Simulation summary

## gaseous ZrMeCl2, name: dichloro(methyl)zirconium
binary-encounter-Bethe (BEB) theory on G0W0 levels//ωB97X-D3(BJ) results
remark: not checked against measurements
total electron-impact ionization cross section at 50 eV: 14.7 Å²
total electron-impact ionization cross section at 70 eV: 15.2 Å²
total electron-impact ionization cross section at 100 eV: 14.5 Å²
total electron-impact ionization cross section at 200 eV: 11.2 Å²
total electron-impact ionization cross section at 500 eV: 6.39 Å²
total electron-impact ionization cross section at 1000 eV: 3.83 Å²

## gaseous Hf(NCO), name: (isocyanato)hafnium
binary-encounter-Bethe (BEB) theory on G0W0 levels//ωB97X-D3(BJ) results
remark: not checked against measurements
total electron-impact ionization cross section at 50 eV: 10.7 Å²
total electron-impact ionization cross section at 70 eV: 10.9 Å²
total electron-impact ionization cross section at 100 eV: 10.4 Å²
total electron-impact ionization cross section at 200 eV: 8.19 Å²
total electron-impact ionization cross section at 500 eV: 4.82 Å²
total electron-impact ionization cross section at 1000 eV: 2.93 Å²

## gaseous TeMe(NHtBu), name: (tert-butylamido)(methyl)tellurium
binary-encounter-Bethe (BEB) theory on Hartree-Fock orbitals with an ωB97M-V threshold results
remark: not checked against measurements
total electron-impact ionization cross section at 50 eV: 20.1 Å²
total electron-impact ionization cross section at 70 eV: 20.9 Å²
total electron-impact ionization cross section at 100 eV: 20.0 Å²
total electron-impact ionization cross section at 200 eV: 15.5 Å²
total electron-impact ionization cross section at 500 eV: 8.96 Å²
total electron-impact ionization cross section at 1000 eV: 5.39 Å²

## gaseous AlMe(NH3), name: ammine(methyl)aluminium
binary-encounter-Bethe (BEB) theory on G0W0 levels//ωB97X-D3(BJ) results
remark: not checked against measurements
total electron-impact ionization cross section at 50 eV: 11.3 Å²
total electron-impact ionization cross section at 70 eV: 11.2 Å²
total electron-impact ionization cross section at 100 eV: 10.4 Å²
total electron-impact ionization cross section at 200 eV: 7.74 Å²
total electron-impact ionization cross section at 500 eV: 4.34 Å²
total electron-impact ionization cross section at 1000 eV: 2.58 Å²

## gaseous V(NMe2)2, name: bis(dimethylamido)vanadium
binary-encounter-Bethe (BEB) theory on G0W0 levels//ωB97X-D3(BJ) results
remark: not checked against measurements
total electron-impact ionization cross section at 50 eV: 21.6 Å²
total electron-impact ionization cross section at 70 eV: 22.8 Å²
total electron-impact ionization cross section at 100 eV: 22.2 Å²
total electron-impact ionization cross section at 200 eV: 17.7 Å²
total electron-impact ionization cross section at 500 eV: 10.5 Å²
total electron-impact ionization cross section at 1000 eV: 6.40 Å²

## gaseous GeEt3, name: triethylgermanium
binary-encounter-Bethe (BEB) theory on G0W0 levels//ωB97X-D3(BJ) results
remark: not checked against measurements
total electron-impact ionization cross section at 50 eV: 22.0 Å²
total electron-impact ionization cross section at 70 eV: 22.8 Å²
total electron-impact ionization cross section at 100 eV: 21.7 Å²
total electron-impact ionization cross section at 200 eV: 16.7 Å²
total electron-impact ionization cross section at 500 eV: 9.54 Å²
total electron-impact ionization cross section at 1000 eV: 5.72 Å²

## gaseous TiCp(OMe)2, name: (cyclopentadienyl)dimethoxotitanium
binary-encounter-Bethe (BEB) theory on G0W0 levels//ωB97X-D3(BJ) results
remark: not checked against measurements
total electron-impact ionization cross section at 50 eV: 24.3 Å²
total electron-impact ionization cross section at 70 eV: 25.9 Å²
total electron-impact ionization cross section at 100 eV: 25.4 Å²
total electron-impact ionization cross section at 200 eV: 20.5 Å²
total electron-impact ionization cross section at 500 eV: 12.2 Å²
total electron-impact ionization cross section at 1000 eV: 7.46 Å²

## gaseous WCpH2, name: (cyclopentadienyl)dihydridotungsten
binary-encounter-Bethe (BEB) theory on G0W0 levels//ωB97X-D3(BJ) results
remark: not checked against measurements; a ground state's spin is unsure
total electron-impact ionization cross section at 50 eV: 18.4 Å²
total electron-impact ionization cross section at 70 eV: 18.9 Å²
total electron-impact ionization cross section at 100 eV: 18.1 Å²
total electron-impact ionization cross section at 200 eV: 14.0 Å²
total electron-impact ionization cross section at 500 eV: 8.12 Å²
total electron-impact ionization cross section at 1000 eV: 4.90 Å²

## gaseous ScH(NMe2)2, name: bis(dimethylamido)hydridoscandium
binary-encounter-Bethe (BEB) theory on Hartree-Fock orbitals with an ωB97M-V threshold results
remark: not checked against measurements
total electron-impact ionization cross section at 50 eV: 18.7 Å²
total electron-impact ionization cross section at 70 eV: 19.8 Å²
total electron-impact ionization cross section at 100 eV: 19.2 Å²
total electron-impact ionization cross section at 200 eV: 15.3 Å²
total electron-impact ionization cross section at 500 eV: 8.98 Å²
total electron-impact ionization cross section at 1000 eV: 5.45 Å²

## gaseous Sc(NEtMe)2(OH), name: bis(ethylmethylamido)(hydroxo)scandium
binary-encounter-Bethe (BEB) theory on Hartree-Fock orbitals with an ωB97M-V threshold results
remark: not checked against measurements
total electron-impact ionization cross section at 50 eV: 24.4 Å²
total electron-impact ionization cross section at 70 eV: 26.1 Å²
total electron-impact ionization cross section at 100 eV: 25.6 Å²
total electron-impact ionization cross section at 200 eV: 20.6 Å²
total electron-impact ionization cross section at 500 eV: 12.2 Å²
total electron-impact ionization cross section at 1000 eV: 7.44 Å²

## gaseous ZrH(iPr)3, name: hydridotriisopropylzirconium
binary-encounter-Bethe (BEB) theory on G0W0 levels//ωB97X-D3(BJ) results
remark: not checked against measurements
total electron-impact ionization cross section at 50 eV: 33.2 Å²
total electron-impact ionization cross section at 70 eV: 34.4 Å²
total electron-impact ionization cross section at 100 eV: 33.0 Å²
total electron-impact ionization cross section at 200 eV: 25.5 Å²
total electron-impact ionization cross section at 500 eV: 14.7 Å²
total electron-impact ionization cross section at 1000 eV: 8.84 Å²

## gaseous Mg(tBu)2, name: bis(tert-butyl)magnesium
binary-encounter-Bethe (BEB) theory on G0W0 levels//ωB97X-D3(BJ) results
remark: not checked against measurements
total electron-impact ionization cross section at 50 eV: 27.1 Å²
total electron-impact ionization cross section at 70 eV: 28.1 Å²
total electron-impact ionization cross section at 100 eV: 26.7 Å²
total electron-impact ionization cross section at 200 eV: 20.6 Å²
total electron-impact ionization cross section at 500 eV: 11.8 Å²
total electron-impact ionization cross section at 1000 eV: 7.07 Å²

## gaseous InH2(PH3), name: dihydrido(phosphine)indium
binary-encounter-Bethe (BEB) theory on G0W0 levels//ωB97X-D3(BJ) results
remark: not checked against measurements
total electron-impact ionization cross section at 50 eV: 10.8 Å²
total electron-impact ionization cross section at 70 eV: 10.9 Å²
total electron-impact ionization cross section at 100 eV: 10.2 Å²
total electron-impact ionization cross section at 200 eV: 7.90 Å²
total electron-impact ionization cross section at 500 eV: 4.63 Å²
total electron-impact ionization cross section at 1000 eV: 2.83 Å²

## gaseous MoCp(OH)2, name: (cyclopentadienyl)dihydroxomolybdenum
binary-encounter-Bethe (BEB) theory on G0W0 levels//ωB97X-D3(BJ) results
remark: not checked against measurements; a ground state's spin is unsure
total electron-impact ionization cross section at 50 eV: 21.6 Å²
total electron-impact ionization cross section at 70 eV: 22.8 Å²
total electron-impact ionization cross section at 100 eV: 22.2 Å²
total electron-impact ionization cross section at 200 eV: 17.8 Å²
total electron-impact ionization cross section at 500 eV: 10.6 Å²
total electron-impact ionization cross section at 1000 eV: 6.43 Å²

## gaseous Cu(nacnac)(CNMe), name: (N,N'-dimethyl-2,4-pentanediiminato)(methyl isocyanide)copper
binary-encounter-Bethe (BEB) theory on Hartree-Fock orbitals with an ωB97M-V threshold results
remark: not checked against measurements
total electron-impact ionization cross section at 50 eV: 27.3 Å²
total electron-impact ionization cross section at 70 eV: 29.7 Å²
total electron-impact ionization cross section at 100 eV: 29.7 Å²
total electron-impact ionization cross section at 200 eV: 24.8 Å²
total electron-impact ionization cross section at 500 eV: 15.4 Å²
total electron-impact ionization cross section at 1000 eV: 9.55 Å²

## gaseous SnMeEt, name: ethyl(methyl)tin
binary-encounter-Bethe (BEB) theory on G0W0 levels//ωB97X-D3(BJ) results
remark: not checked against measurements
total electron-impact ionization cross section at 50 eV: 14.3 Å²
total electron-impact ionization cross section at 70 eV: 14.5 Å²
total electron-impact ionization cross section at 100 eV: 13.6 Å²
total electron-impact ionization cross section at 200 eV: 10.2 Å²
total electron-impact ionization cross section at 500 eV: 5.75 Å²
total electron-impact ionization cross section at 1000 eV: 3.43 Å²

## gaseous SiEt, name: ethylsilicon
binary-encounter-Bethe (BEB) theory on G0W0 levels//ωB97X-D3(BJ) results
remark: not checked against measurements
total electron-impact ionization cross section at 50 eV: 10.3 Å²
total electron-impact ionization cross section at 70 eV: 10.4 Å²
total electron-impact ionization cross section at 100 eV: 9.66 Å²
total electron-impact ionization cross section at 200 eV: 7.23 Å²
total electron-impact ionization cross section at 500 eV: 4.06 Å²
total electron-impact ionization cross section at 1000 eV: 2.42 Å²

## gaseous SrH2, name: strontium dihydride
binary-encounter-Bethe (BEB) theory on G0W0 levels//ωB97X-D3(BJ) results
remark: not checked against measurements
total electron-impact ionization cross section at 50 eV: 7.03 Å²
total electron-impact ionization cross section at 70 eV: 6.36 Å²
total electron-impact ionization cross section at 100 eV: 5.44 Å²
total electron-impact ionization cross section at 200 eV: 3.62 Å²
total electron-impact ionization cross section at 500 eV: 1.86 Å²
total electron-impact ionization cross section at 1000 eV: 1.07 Å²

## gaseous Rh(NMe2), name: (dimethylamido)rhodium
binary-encounter-Bethe (BEB) theory on G0W0 levels//ωB97X-D3(BJ) results
remark: not checked against measurements
total electron-impact ionization cross section at 50 eV: 17.4 Å²
total electron-impact ionization cross section at 70 eV: 18.0 Å²
total electron-impact ionization cross section at 100 eV: 17.4 Å²
total electron-impact ionization cross section at 200 eV: 13.8 Å²
total electron-impact ionization cross section at 500 eV: 8.13 Å²
total electron-impact ionization cross section at 1000 eV: 4.94 Å²

## gaseous Mo(NtBu)(NH2), name: amido(tert-butylimido)molybdenum
binary-encounter-Bethe (BEB) theory on G0W0 levels//ωB97X-D3(BJ) results
remark: not checked against measurements
total electron-impact ionization cross section at 50 eV: 22.5 Å²
total electron-impact ionization cross section at 70 eV: 23.5 Å²
total electron-impact ionization cross section at 100 eV: 22.7 Å²
total electron-impact ionization cross section at 200 eV: 17.9 Å²
total electron-impact ionization cross section at 500 eV: 10.4 Å²
total electron-impact ionization cross section at 1000 eV: 6.32 Å²

## gaseous Zr(SH), name: (sulfanyl)zirconium
binary-encounter-Bethe (BEB) theory on G0W0 levels//ωB97X-D3(BJ) results
remark: not checked against measurements; a ground state's spin is unsure
total electron-impact ionization cross section at 50 eV: 12.2 Å²
total electron-impact ionization cross section at 70 eV: 11.9 Å²
total electron-impact ionization cross section at 100 eV: 10.8 Å²
total electron-impact ionization cross section at 200 eV: 7.92 Å²
total electron-impact ionization cross section at 500 eV: 4.39 Å²
total electron-impact ionization cross section at 1000 eV: 2.60 Å²

## gaseous TaFCl3, name: trichlorofluorotantalum
binary-encounter-Bethe (BEB) theory on G0W0 levels//ωB97X-D3(BJ) results
remark: not checked against measurements
total electron-impact ionization cross section at 50 eV: 14.6 Å²
total electron-impact ionization cross section at 70 eV: 15.4 Å²
total electron-impact ionization cross section at 100 eV: 15.0 Å²
total electron-impact ionization cross section at 200 eV: 12.0 Å²
total electron-impact ionization cross section at 500 eV: 7.04 Å²
total electron-impact ionization cross section at 1000 eV: 4.27 Å²

## gaseous TaCl(NH2), name: amidochlorotantalum
binary-encounter-Bethe (BEB) theory on G0W0 levels//ωB97X-D3(BJ) results
remark: not checked against measurements; a ground state's spin is unsure; spin-contaminated
total electron-impact ionization cross section at 50 eV: 12.4 Å²
total electron-impact ionization cross section at 70 eV: 12.6 Å²
total electron-impact ionization cross section at 100 eV: 11.9 Å²
total electron-impact ionization cross section at 200 eV: 9.12 Å²
total electron-impact ionization cross section at 500 eV: 5.23 Å²
total electron-impact ionization cross section at 1000 eV: 3.14 Å²

## gaseous ScH, name: scandium monohydride
binary-encounter-Bethe (BEB) theory on G0W0 levels//ωB97X-D3(BJ) results
remark: not checked against measurements; a ground state's spin is unsure; spin-contaminated
total electron-impact ionization cross section at 50 eV: 6.16 Å²
total electron-impact ionization cross section at 70 eV: 5.99 Å²
total electron-impact ionization cross section at 100 eV: 5.51 Å²
total electron-impact ionization cross section at 200 eV: 4.11 Å²
total electron-impact ionization cross section at 500 eV: 2.32 Å²
total electron-impact ionization cross section at 1000 eV: 1.39 Å²

## gaseous CoCp(CO)(SMe2), name: carbonyl(cyclopentadienyl)(dimethyl sulfide)cobalt
binary-encounter-Bethe (BEB) theory on G0W0 levels//ωB97X-D3(BJ) results
remark: not checked against measurements; a ground state's spin is unsure
total electron-impact ionization cross section at 50 eV: 28.0 Å²
total electron-impact ionization cross section at 70 eV: 30.0 Å²
total electron-impact ionization cross section at 100 eV: 29.8 Å²
total electron-impact ionization cross section at 200 eV: 24.6 Å²
total electron-impact ionization cross section at 500 eV: 15.0 Å²
total electron-impact ionization cross section at 1000 eV: 9.28 Å²

## gaseous In(MeCp)Me2, name: dimethyl(methylcyclopentadienyl)indium
binary-encounter-Bethe (BEB) theory on G0W0 levels//ωB97X-D3(BJ) results
remark: not checked against measurements
total electron-impact ionization cross section at 50 eV: 25.8 Å²
total electron-impact ionization cross section at 70 eV: 27.0 Å²
total electron-impact ionization cross section at 100 eV: 26.0 Å²
total electron-impact ionization cross section at 200 eV: 20.6 Å²
total electron-impact ionization cross section at 500 eV: 12.1 Å²
total electron-impact ionization cross section at 1000 eV: 7.35 Å²

## gaseous Zn(allyl), name: (allyl)zinc
binary-encounter-Bethe (BEB) theory on G0W0 levels//ωB97X-D3(BJ) results
remark: not checked against measurements
total electron-impact ionization cross section at 50 eV: 11.2 Å²
total electron-impact ionization cross section at 70 eV: 11.7 Å²
total electron-impact ionization cross section at 100 eV: 11.4 Å²
total electron-impact ionization cross section at 200 eV: 9.34 Å²
total electron-impact ionization cross section at 500 eV: 5.81 Å²
total electron-impact ionization cross section at 1000 eV: 3.66 Å²

## gaseous Ta(NtBu)(NMe2)3, name: (tert-butylimido)tris(dimethylamido)tantalum
binary-encounter-Bethe (BEB) theory on G0W0 levels//ωB97X-D3(BJ) results
remark: not checked against measurements
total electron-impact ionization cross section at 50 eV: 44.5 Å²
total electron-impact ionization cross section at 70 eV: 46.7 Å²
total electron-impact ionization cross section at 100 eV: 45.2 Å²
total electron-impact ionization cross section at 200 eV: 35.6 Å²
total electron-impact ionization cross section at 500 eV: 20.7 Å²
total electron-impact ionization cross section at 1000 eV: 12.5 Å²

## gaseous Ba(OH), name: hydroxobarium
binary-encounter-Bethe (BEB) theory on G0W0 levels//ωB97X-D3(BJ) results
remark: not checked against measurements; too low, as an outer core shell is left out
total electron-impact ionization cross section at 50 eV: 8.53 Å²
total electron-impact ionization cross section at 70 eV: 7.95 Å²
total electron-impact ionization cross section at 100 eV: 7.08 Å²
total electron-impact ionization cross section at 200 eV: 5.11 Å²
total electron-impact ionization cross section at 500 eV: 2.84 Å²
total electron-impact ionization cross section at 1000 eV: 1.69 Å²

## gaseous CoCp(NCMe), name: (acetonitrile)(cyclopentadienyl)cobalt
binary-encounter-Bethe (BEB) theory on G0W0 levels//ωB97X-D3(BJ) results
remark: not checked against measurements; a ground state's spin is unsure
total electron-impact ionization cross section at 50 eV: 20.7 Å²
total electron-impact ionization cross section at 70 eV: 22.3 Å²
total electron-impact ionization cross section at 100 eV: 22.3 Å²
total electron-impact ionization cross section at 200 eV: 18.6 Å²
total electron-impact ionization cross section at 500 eV: 11.5 Å²
total electron-impact ionization cross section at 1000 eV: 7.12 Å²

## gaseous ZnH(NiPr2), name: (diisopropylamido)hydridozinc
binary-encounter-Bethe (BEB) theory on G0W0 levels//ωB97X-D3(BJ) results
remark: not checked against measurements
total electron-impact ionization cross section at 50 eV: 21.6 Å²
total electron-impact ionization cross section at 70 eV: 23.0 Å²
total electron-impact ionization cross section at 100 eV: 22.6 Å²
total electron-impact ionization cross section at 200 eV: 18.5 Å²
total electron-impact ionization cross section at 500 eV: 11.3 Å²
total electron-impact ionization cross section at 1000 eV: 6.97 Å²

## gaseous B(PH3), name: (phosphine)boron
binary-encounter-Bethe (BEB) theory on G0W0 levels//ωB97X-D3(BJ) results
remark: not checked against measurements; a ground state's spin is unsure
total electron-impact ionization cross section at 50 eV: 7.99 Å²
total electron-impact ionization cross section at 70 eV: 7.89 Å²
total electron-impact ionization cross section at 100 eV: 7.24 Å²
total electron-impact ionization cross section at 200 eV: 5.28 Å²
total electron-impact ionization cross section at 500 eV: 2.91 Å²
total electron-impact ionization cross section at 1000 eV: 1.72 Å²